Calculations on ordered In₂Al₀.₅Ga₂.₅As₄Bi [C2] with optB88-vdW (remark: doubtful: it includes the strain energy of another functional's geometry) yield a mixing enthalpy with respect to I4̄m2 In₂Al₃As₄Bi and I4̄m2 In₂Ga₃As₄Bi of 4.011 meV per atom. With optB88-vdW, we obtain for In2AlGa2As4Bi [C2221] (remark: doubtful: it includes the strain energy of another functional's geometry) a mixing enthalpy with respect to I4̄m2 In₂Al₃As₄Bi and I4̄m2 In₂Ga₃As₄Bi of 7.912 meV per atom.